Computed values

Mo4S5Te3 (Pm), neutral Mo-on-Te antisite (site 1 of 3), 24-atom cell, from the pure elements
functional: rVV10
defect formation energy: 4.08 eV

BaNi4SrZn6 (Amm2)
functional: TM
density of states within about 0.4 eV of the Fermi level: 0.572 states/eV per atom